PET-MAD-S 1.6 (machine-learned potential) run on (110) tetragonal AgSn₂ surface in I4/mmm, 11.4 Å thin film finished: surface energy per unit area = 0.49 J/m^2